hybrid DFT (HSE06) predicts that Bi2Ti3HfP2 (P3m1) has a DOS near EF (about ±0.2 eV) of 0.264 states/eV per atom.
BLYP predicts that Zr2Sr2Sb2OF2 (I4/mmm) has a DOS near EF (about ±0.2 eV) of 0.336 states/eV per atom.
WC gives a (001) slab of Ni3Rh2 (Immm) (12.8 Å film) a DOS near EF (about ±0.2 eV) of 1.870 states/eV per atom, a spin polarization near EF of -31.61 % and a largest single-site spin moment (m_max) of 0.798 μ_B.
hybrid DFT (HSE06) predicts that a film with its surfaces parallel to the (11-20) planes of Y3C (about 7 Å thick, with Sc for the outermost Y) has a DOS near EF (about ±0.2 eV) of 0.558 states/eV per atom.
WC predicts that a (100) slab of InMgCa (P4/nmm) (13.4 Å film) (remark: doubtful) has a DOS near EF (about ±0.2 eV) of 0.514 states/eV per atom.
DFT-PBEsol gives a (100) slab of SnPt2 (I4/mmm) (7.8 Å film) a DOS near EF (about ±0.2 eV) of 0.572 states/eV per atom.
DFT (r2SCAN) gives the (010) surface of Ti3Ru (Immm) (4.4 Å film) a DOS near EF (about ±0.2 eV) of 1.546 states/eV per atom.
DFT (r2SCAN) gives the (100) surface of BaMnRuP2 (I-4m2) (7.8 Å film) a DOS near EF (about ±0.2 eV) of 0.514 states/eV per atom, a spin polarization near EF of -10.88 % and a largest single-site spin moment (m_max) of 3.431 μ_B.
DFT (r2SCAN) gives a (11-20) slab of CuSrGe (P63/mmc) (8.3 Å film) a DOS near EF (about ±0.2 eV) of 0.876 states/eV per atom.
DFT (LDA) gives a (100) slab of Cu4Pt5 (I4/mmm) (4.0 Å film) a DOS near EF (about ±0.2 eV) of 1.521 states/eV per atom.
HISS predicts that the (100) surface of La4SnSe3 (I4/mmm) (15.4 Å film) has a DOS near EF (about ±0.2 eV) of 0.353 states/eV per atom.
DFT (r2SCAN) predicts that a (100) slab of Mn2YGe2 (I4/mmm) (7.8 Å film) has a DOS near EF (about ±0.2 eV) of 0.462 states/eV per atom, a spin polarization near EF of -27.82 % and a largest single-site spin moment (m_max) of 4.012 μ_B.
vdW-DF3-opt2 predicts that a two-dimensional crystal of Hf3Te2 (I4/mmm) (1 layer) has a DOS near EF (about ±0.2 eV) of 0.596 states/eV per atom.
DFT-PBEsol gives a (110) slab of AuPd2Fe (P4/mmm) (3.9 Å film) a DOS near EF (about ±0.2 eV) of 0.913 states/eV per atom, a spin polarization near EF of -56.44 % and a largest single-site spin moment (m_max) of 3.224 μ_B.
DFT-PBEsol predicts that a (100) slab of NiPd2VGe2 (P21/m) (18.6 Å film) has a DOS near EF (about ±0.2 eV) of 0.668 states/eV per atom.
HISS predicts that a (11-20) slab of Sc3Sb2S (P-3m1) (3.9 Å film) has a DOS near EF (about ±0.2 eV) of 0.437 states/eV per atom.
hybrid DFT (HSE06) predicts that LuCuIn (P-62m) (remark: doubtful) has a DOS near EF (about ±0.2 eV) of 0.310 states/eV per atom.
DFT-PBEsol gives a (110) slab of GaRuMg (I4mm) (11.2 Å film) a DOS near EF (about ±0.2 eV) of 0.646 states/eV per atom.
hybrid DFT (HSE06) predicts that a (100) slab of CuRh3 (I4/mmm) (5.6 Å film) (remark: doubtful) has a DOS near EF (about ±0.2 eV) of 0.809 states/eV per atom.
DFT-PBEsol predicts that a film with its surfaces parallel to the (100) planes of ZrScMg (about 8 Å thick, with Li for the outermost Mg) has a DOS near EF (about ±0.2 eV) of 1.033 states/eV per atom.
r²SCAN+rVV10 predicts that the (110) surface of ScIrCoIn (F-43m) (6.7 Å film) has a DOS near EF (about ±0.2 eV) of 0.713 states/eV per atom.
PBEsol+SOC gives AlPdBaSi2 (I-4m2) a DOS near EF (about ±0.2 eV) of 0.276 states/eV per atom.
HSEsol+SOC gives a (100) slab of AgNbHf (P4/nmm) (8.5 Å film) a DOS near EF (about ±0.2 eV) of 0.635 states/eV per atom.
PBEsol+SOC predicts that IrCr (P4/mmm) has a DOS near EF (about ±0.2 eV) of 0.953 states/eV per atom.
hybrid DFT (HSE06) predicts that a (100) slab of IrNb2Si2 (P4/mbm) (6.1 Å film) has a DOS near EF (about ±0.2 eV) of 0.379 states/eV per atom.
HSE03 gives a (110) slab of Ag2ScY3 (P4/mmm) (7.5 Å film) a DOS near EF (about ±0.2 eV) of 1.085 states/eV per atom.
DFT (r2SCAN) gives the (11-20) surface of Pd2Ga2Al (P-3m1) (8.4 Å film) (remark: doubtful) a DOS near EF (about ±0.2 eV) of 0.381 states/eV per atom.
DFT-PBEsol gives a (11-20) slab of AlAu6La2 (P-3m1) (12.5 Å film) a DOS near EF (about ±0.2 eV) of 0.452 states/eV per atom.
DFT-PBEsol predicts that a (0001) slab of diindium selenide (P-3m1) (11.1 Å film) has a DOS near EF (about ±0.2 eV) of 0.424 states/eV per atom.
DFT (r2SCAN) gives a sheet of PtV2S6 (C2/m) (2 layers) a DOS near EF (about ±0.2 eV) of 0.178 states/eV per atom.
DFT-PBEsol predicts that a film with its surfaces parallel to the (100) planes of TaVC2 (about 13 Å thick, with W for the outermost V) has a DOS near EF (about ±0.2 eV) of 0.464 states/eV per atom.
hybrid DFT (HSE06) gives a (100) slab of SnZr2 (P4/nmm) (10.2 Å film) a DOS near EF (about ±0.2 eV) of 0.912 states/eV per atom.